Task: estimate the r2SCAN result for MgHf<sub>2</sub>C (P6<sub>3</sub>/mmc, #194).
Answer: nearest-neighbour Hf–C distance 2.26 Å and nearest-neighbour spacing d(Mg–Mg) 3.28 Å

Q: What does r2SCAN give for SrRh<sub>2</sub>Zn<sub>2</sub>B (P4/mmm, #123)?
A: The reflectance at a wavelength of 450 nm is 42 %, the reflectance at a wavelength of 550 nm is 41 %, the reflectance at a wavelength of 633 nm is 46 % and the reflectance at a wavelength of 650 nm is 48 %.

Task: estimate the r²SCAN shifted to the HSE06 gap with spin–orbit coupling result for KCdAu<sub>3</sub>(CN)<sub>6</sub> (P312, #149).
Answer: static index of refraction (electronic only) 1.91, optical permittivity ε<sub>opt</sub> 3.67, index of refraction n for 589 nm light 2.03, double refraction at long wavelengths 0.095, birefringence (λ = 589 nm) 0.004 and photon energy hν at the 1 per micron onset of direct absorption 2.68 eV

Q: What does HSE06 give for C<sub>18</sub>H<sub>12</sub>F<sub>3</sub>NO<sub>3</sub> (P-1, #2)?
A: The calculated band gap is 3.6 eV.

Q: What does r2SCAN give for BaSrAu2P2 (P-3m1)?
A: The Ba 5d PDOS at E<sub>F</sub> (states/eV/Ba atom) is 0.20, the Sr 4d PDOS at E<sub>F</sub> (states/eV/Sr atom) is 0.069, the Au 5d PDOS at E<sub>F</sub> (states/eV/Au atom) is 0.013 and the P 3p PDOS at E<sub>F</sub> (states/eV/P atom) is 0.038.

Task: estimate the r²SCAN+rVV10 shifted to the HSE06 gap result for BiCuTe<sub>2</sub> (Pnma, #62).
Answer: index of refraction for a-polarized light (589 nm) 4.62, refractive index n<sub>b</sub> at 589 nm 5.54 and real part of the refractive index for E ∥ c at 589 nm 5.23

Q: What does r2SCAN give for Ag<sub>2</sub>HfF<sub>6</sub> (C2/c, #15)?
A: The calculated lowest direct bandgap including spin-orbit interaction is 2.59 eV.

Task: estimate the r²SCAN+U+rVV10 result for Cs<sub>2</sub>CuHgCl<sub>6</sub> (I4/mmm, #139).
Answer: average Bader charge of Cs 0.88 e, average Bader charge of Cu 0.99 e, average Bader charge of Hg 0.91 e and average Bader charge of Cl -0.61 e

Task: estimate the r2SCAN result for Zr2PdIn (P4/mmm) (remark: metallic, and in good metals electrons carry most of the heat).
Answer: Wiedemann–Franz electronic thermal conductivity at 300 K 25 W/mK, bulk/shear modulus ratio 2.68, longitudinal speed of sound 4.56 km/s, transverse elastic wave velocity v<sub>t</sub> 2.28 km/s, mean sound speed 2.55 km/s, Debye temperature T<sub>D</sub> 280 K and minimum lattice thermal conductivity κ<sub>min</sub> 0.69 W/mK

Q: What does r²SCAN+rVV10 give for TiTaS<sub>4</sub> (C2/m, #12)?
A: The absolute value of the nuclear quadrupole coupling constant of tantalum is 1040 MHz and the highest NQR transition frequency for Ta is 220 MHz.

Task: estimate the r2SCAN result for VWMo<sub>6</sub> (P4/mmm, #123).
Answer: real permittivity ε′ at 633 nm -2.3 and Im(ε) at 633 nm 29

Task: estimate the r²SCAN+U result for Tl<sub>2</sub>PbNi<sub>2</sub>O<sub>6</sub> (C2/m, #12).
Answer: electric field gradient (EFG) V<sub>zz</sub> at thallium nuclei -14.0 ×10²¹ V/m², η of the EFG at Tl 0.54, electric field gradient (EFG) V<sub>zz</sub> at lead nuclei 16.7 ×10²¹ V/m², η of the EFG at Pb 0.45, electric field gradient (EFG) V<sub>zz</sub> at nickel nuclei 2.59 ×10²¹ V/m² and η of the EFG at Ni 0.13

Q: What does r²SCAN+rVV10 give for C<sub>15</sub>H<sub>8</sub>F<sub>5</sub>NO<sub>3</sub> (P2<sub>1</sub>, #4)?
A: The C 2p orbital occupancy per atom is 2.5, the band center ε_2p − E<sub>VBM</sub> of occupied C states is -4.94 eV, the H 1s orbital occupancy per atom is 0.7, the band center ε_1s − E<sub>VBM</sub> of occupied H states is -5.28 eV, the O 2p orbital occupancy per atom is 4.4 and the band center ε_2p − E<sub>VBM</sub> of occupied O states is -4.08 eV.

Task: estimate the r2SCAN result for Fe7Zn (I4/mmm).
Answer: reflectance at a wavelength of 450 nm 49 %, reflectance at a wavelength of 550 nm 51 %, reflectance at a wavelength of 633 nm 54 % and reflectance at a wavelength of 650 nm 55 %

Task: estimate the r²SCAN+U result for KPuO2 (R-3m).
Answer: electric field gradient (EFG) V<sub>zz</sub> at potassium nuclei -2.71 ×10²¹ V/m², η of the EFG at K 0.03, absolute value of the nuclear quadrupole coupling constant of potassium 3.95 MHz, highest NQR transition frequency for K 1.97 MHz, electric field gradient (EFG) V<sub>zz</sub> at oxygen nuclei 0.65 ×10²¹ V/m² and η of the EFG at O 0.77

Q: What does r2SCAN give for Hf2ZrPt9 (P4/mmm)?
A: The abs. cross section per particle volume (small sphere in water, 400–700 nm) is 6.7 μm²/μm³ and the abs. cross section per particle volume (small sphere in water, 700–1350 nm) is 1.2 μm²/μm³.

Q: What does r2SCAN give for Ba<sub>2</sub>Co<sub>5</sub>P<sub>4</sub> (C2/m, #12)?
A: The stiffness coefficient c<sub>46</sub> is -9.7 GPa.

Task: estimate the r²SCAN+rVV10 result for Cu<sub>2</sub>ZnSnTeSe<sub>3</sub> (Cm, #8).
Answer: stiffness coefficient c<sub>11</sub> 107 GPa, stiffness coefficient c<sub>12</sub> 32.5 GPa, stiffness coefficient c<sub>13</sub> 53.4 GPa, stiffness coefficient c<sub>22</sub> 102 GPa, stiffness coefficient c<sub>23</sub> 53.3 GPa and stiffness coefficient c<sub>33</sub> 85.3 GPa

Q: What does r²SCAN+U give for Ra<sub>2</sub>CeUO<sub>6</sub> (Fm-3m, #225)?
A: The electron density-of-states effective mass is 7.8 m₀, the CB effective density of states at 300 K is 5.5e+20 per cm³, the energy of the next same-spin conduction band above the lowest conduction band is 0.00 eV, the separation between the spin-up and spin-down conduction band minima is 0.07 eV, the effective hole mass for density of states calculations is 31 m₀ and the effective density of states at the valence band edge at 300 K is 4.3e+21 per cm³.

Task: estimate the r2SCAN result for Sr<sub>2</sub>BiOsO<sub>6</sub> (C2/m, #12).
Answer: O 2p orbital occupancy per atom 5.1 and band center ε_2p − E<sub>VBM</sub> of occupied O states -3.52 eV

Task: estimate the r2SCAN result for Hf2Ti3TaN6 (C2/m).
Answer: Hf 5d orbital occupancy per atom 2.4, band center ε_5d − E<sub>F</sub> of occupied Hf states -5.16 eV, Ti 3d orbital occupancy per atom 2.5, band center ε_3d − E<sub>F</sub> of occupied Ti states -3.77 eV, Ta 5d orbital occupancy per atom 3.3 and band center ε_5d − E<sub>F</sub> of occupied Ta states -4.54 eV

Q: What does r²SCAN+rVV10 give for KAgMgS<sub>2</sub> (P2/c, #13)?
A: The E<sub>hull</sub> is 34 meV/atom, the E<sub>coh</sub> per atom is 3.54 eV/atom and the ρ is 3.19 g/cm^3.

Task: estimate the r2SCAN result for Li<sub>8</sub>Ta<sub>2</sub>O<sub>9</sub> (P-1, #2).
Answer: Ta 5d orbital occupancy per atom 2.4, band center ε_5d − E<sub>VBM</sub> of occupied Ta states -3.35 eV, O 2p orbital occupancy per atom 5.1 and band center ε_2p − E<sub>VBM</sub> of occupied O states -1.80 eV

Task: estimate the r2SCAN result for LaIrPtGe2 (P4/nmm).
Answer: DOS(E<sub>F</sub>) (with SOC) 0.34 per eV per atom